Simulation summary

| Compound | Case | Theory | Remark | Result |
|---|---|---|---|---|
| interstitial H in a stack of amorphous Al2O3 sandwiched between Mo(110) electrodes, with an excess of 6.2 O per nm² | 6.8 Å from the electrode's outer plane at interface 1, in the amorphous Al2O3, 8.9×10¹³ per cm² | DFT (r2SCAN) | one site in one model | charge state at the electrode's Fermi level -1 e; number of Bader electrons that the electrode gains from the defect -0.45; Bader charge of the H atom -0.75 e; length of the H atom's shortest bond, to Al 1.59 Å |
| fluorine on oxygen's site in a stack of monoclinic HfO2(010) sandwiched between TiN(001) electrodes | 9.9 Å from the electrode's outer plane at interface 1, in the monoclinic HfO2, at a site bonded to 3 Hf, 9.4×10¹³ per cm² | DFT (r2SCAN) | one site in one model | charge state at the electrode's Fermi level 1 e; number of Bader electrons that the electrode gains from the defect 0.43; Bader charge of the F atom -0.80 e; length of the F atom's shortest bond, to Hf 2.15 Å |
| O vacancy (V_O) in an MIM stack of amorphous Al2O3 with TiN(001) electrodes, 5.2 more O atoms/nm² | 7.7 Å from the electrode's outer plane at interface 2, in the amorphous Al2O3, at a site bonded to 4 Al, 8.6×10¹³ per cm² | LAK | one site in one model; only metastable here | charge state at the electrode's Fermi level 2 e; number of Bader electrons that the electrode gains from the defect 0.74 |
| V_O in a stack of (010) m-ZrO2 between (001) TiN electrodes | 7.2 Å from the electrode's outer plane at interface 1, in the monoclinic ZrO2, at a site bonded to 3 Zr, 9.2×10¹³ per cm² | hybrid DFT (HSE06) | one site in one model | charge state at the electrode's Fermi level 0.00 e; number of Bader electrons that the electrode gains from the defect 0.01; shortest distance across the vacancy, Zr-Zr 3.29 Å |
| V_O in the m-HfO2(010)/W(110) stack (two W(110) electrodes, O excess of 5.6 nm⁻²) | 6.5 Å from the electrode's outer plane at interface 1, in the monoclinic HfO2, at a site bonded to 3 Hf, 9.4×10¹³ per cm² | LAK | one site in one model; another charge is nearly as low | charge state at the electrode's Fermi level 0.00 e; number of Bader electrons that the electrode gains from the defect 0.01 |
| Cl-on-O substitution in a metal-insulator-metal stack (monoclinic HfO2(010), Mo(110) electrodes, 5.6 added O/nm²) | 10.1 Å from the electrode's outer plane at interface 1, in the monoclinic HfO2, at a site bonded to 3 Hf, 9.4×10¹³ per cm² | LAK | one site in one model | charge state at the electrode's Fermi level 1 e; number of Bader electrons that the electrode gains from the defect 0.37; Bader charge of the Cl atom -0.71 e |
| N replacing O in the W(110) / a-SiO2 / W(110) stack with 1.8 O atoms per nm² in excess | 9.2 Å from the electrode's outer plane at interface 1, in the amorphous SiO2, at a site bonded to 2 Si, 8.8×10¹³ per cm² | hybrid DFT (HSE06) | one site in one model | charge state at the electrode's Fermi level -1 e; number of Bader electrons that the electrode gains from the defect -0.43; length of the N atom's shortest bond, to Si 1.61 Å; Bader charge of the N atom -2.32 e |
| O vacancy in an Ru(0001)/amorphous SiO2/Ru(0001) stack with 1.1 more O per nm² | 8.0 Å from the electrode's outer plane at interface 2, in the amorphous SiO2, at a site bonded to 2 Si, 10.5×10¹³ per cm² | hybrid DFT (HSE06) | one site in one model; run without spin | charge state at the electrode's Fermi level 0.00 e; number of Bader electrons that the electrode gains from the defect -0.01; shortest distance across the vacancy, Si-Si 2.45 Å |
| an O vacancy in a stack of amorphous Al2O3 between TaN(001) electrodes with 4.8 more O per nm² | 9.5 Å from the electrode's outer plane at interface 1, in the amorphous Al2O3, at a site bonded to 2 Al, 8.0×10¹³ per cm² | LAK | one site in one model | charge state at the electrode's Fermi level 0.00 e |
| an O vacancy in a stack of orthorhombic Hf0.5Zr0.5O2 between W(001) electrodes | 6.5 Å from the electrode's outer plane at interface 2, in the orthorhombic Hf0.5Zr0.5O2, at a site bonded to 2 Hf + 1 Zr, 7.5×10¹³ per cm² | hybrid DFT (HSE06) | one site in one model | charge state at the electrode's Fermi level 2 e; number of Bader electrons that the electrode gains from the defect 0.53; shortest distance across the vacancy, Hf-Zr 3.77 Å |
| H interstitial in a Ti3AlC(001)/monoclinic HfO2(001)/Ti3AlC(001) stack | 5.4 Å from the electrode's outer plane at interface 1, in the monoclinic HfO2, 7.5×10¹³ per cm² | DFT (r2SCAN) | one site in one model | charge state at the electrode's Fermi level -1 e; number of Bader electrons that the electrode gains from the defect -0.25; Bader charge of the H atom -0.60 e; length of the H atom's shortest bond, to Hf 2.07 Å |
| O vacancy (V_O) in an MIM stack of amorphous Ta2O5 with TiN(001) electrodes, 5.2 more O atoms/nm² | 6.2 Å from the electrode's outer plane at interface 1, in the amorphous Ta2O5, at a site bonded to 3 Ta, 8.6×10¹³ per cm² | DFT (r2SCAN) | one site in one model | charge state at the electrode's Fermi level 2 e; number of Bader electrons that the electrode gains from the defect 0.58; shortest distance across the vacancy, Ta-Ta 3.83 Å |
| oxygen vacancy in a stack of (010)-oriented monoclinic HfO2 between two Pt(111) electrodes | 9.7 Å from the electrode's outer plane at interface 2, in the monoclinic HfO2, at a site bonded to 3 Hf, 9.4×10¹³ per cm² | hybrid DFT (HSE06) | one site in one model; includes a false magnetism of the electrode | charge state at the electrode's Fermi level 2 e; number of Bader electrons that the electrode gains from the defect 0.83; shortest distance across the vacancy, Hf-Hf 3.64 Å |
| O vacancy (V_O) in an MIM stack of amorphous HfO2 with TaN(001) electrodes, 4.8 more O atoms/nm² | 9.6 Å from the electrode's outer plane at interface 2, in the amorphous HfO2, at a site bonded to 4 Hf, 8.0×10¹³ per cm² | DFT (r2SCAN) | one site in one model | charge state at the electrode's Fermi level 0.00 e; shortest distance across the vacancy, Hf-Hf 3.20 Å |